Calculations on an arsenic interstitial defect in Ba6La2Fe4O15 in Cc with r2SCAN+U yield an interstitial arsenic binding energy of -2.89 eV, a volume change on inserting one As atom of 26.9 Å3 and an As-induced change in net cell magnetic moment (one atom added) of -1 Bohr magnetons.
Calculations on Zr3Te2 in I4/mmm with r2SCAN yield a theoretical electronic band gap of 0.00 eV.
Calculations on a selenium self-interstitial in InAsSe in Pnma with the study of a defect in DD-RSH-CAM (with r2SCAN+rVV10's lattice and size correction) yield a DD-RSH-CAM acceptor ionisation energy of the defect, measured from the valence band edge of 1.18 eV and a deepest defect level from the nearest band edge (DD-RSH-CAM) of 0.15 eV.
Calculations on Zr3AlC2 MAX phase with r2SCAN yield a modulus of rigidity (G) of 112 GPa and a Young's modulus of elasticity of 270 GPa.
Calculations on stannite Cu2HgGeTe4 in I-42m with r2SCAN+rVV10 yield a net spin moment of 0.00 μ_B/atom.
With r2SCAN+rVV10, we obtain for Tb10In3Sb3 in P-62m (spin-paired calculation) a ΔEf of -0.85 eV atom⁻¹.
Calculations on PdIn15As16 in I-42m with r2SCAN+rVV10 yield a density of 5.67 g/cm^3, a formation energy ΔEcp relative to the most competing phases of 64 meV per atom, a cohesion energy of 3.21 eV atom⁻¹ and a D(EF) of 0.16 per eV per atom.
Calculations on the (111) HoIn surface in Pm-3m with r2SCAN yield an electron work function of 3.74 eV.